First-principles data

Compound  System  Functional  Remark  ΔΔE_TS (covered − clean, each vs. gas phase) [eV]
the reaction HCHO* → CH2* + O* on Ru(0001) precovered with 3.1 Me-amd per nm²  1.59 nm² cell, Me-amd: N,N'-dimethylacetamidinate  RPBE//rev-vdW-DF2  the clean surface's cell may differ in width  0.78
reaction Rh(acac)(cod)* → Rh(cod)* + acac* on Rh(211) precovered with 4.5 Si per nm²  1.78 nm² cell, acac: acetylacetonate, cod: 1,5-cyclooctadiene  rev-vdW-DF2  this method missed its lab check on clean surfaces' barriers; the clean surface was searched harder than the layer; only an estimate, as no saddle converged; it binds differently on the clean surface  0.42
the reaction Mo(acac)3* → Mo(CH3C(O)CC(CH3)O)(acac)2* + H* on Mo(110) precovered with 14.3 Al per nm²  1.75 nm² cell, acac: acetylacetonate  optB88-vdW//rev-vdW-DF2  the same calculation in rev-vdW-DF2 missed its lab check on clean surfaces' barriers; the clean surface was searched harder than the layer; it binds differently on the clean surface  4.70
step H2O2* → OOH* + H* on hfac-precovered Ir(111) (1.9 hfac/nm²)  1.61 nm² cell, hfac: hexafluoroacetylacetonate  optB88-vdW//rev-vdW-DF2  the same calculation in rev-vdW-DF2 missed its lab check on clean surfaces' barriers; the barrier may be far too high, as the path may not begin at the reactant's lowest pose; only an estimate, as no saddle converged; a reactant or product has no intact minimum; the clean surface's cell may differ in width; further bonds break past the saddle  -0.13